YScCuNi intermetallic in F-43m, #216
functional: DFT (LDA)
cell volume per atom: 16.9 Å^3/atom

VB3 (vanadium boride) in R-3m, #166
functional: r2SCAN+SOC
cell volume per atom: 8.4 Å^3/atom

HfZrN2 in P-3m1
functional: AM05
cell volume per atom: 11.5 Å^3/atom

Al5NP4 in Imm2, #44
functional: DFT-r2SCAN
cell volume per atom: 18.1 Å^3/atom

Cd4S2TeSe in I-4m2, #119
functional: MACE-MPA-0 (machine-learned potential)
cell volume per atom: 23.6 Å^3/atom

Si4C3Ge in P-43m, +3% biaxial strain in the (001) plane
functional: DFT-r2SCAN
cell volume per atom: 13.1 Å^3/atom

Cs2HfCl2I4 in C2/m, #12
functional: MS0
cell volume per atom: 42.1 Å^3/atom

TaMo2N3 (tantalum molybdenum nitride) in R32, #155
functional: HSE12s
cell volume per atom: 10.1 Å^3/atom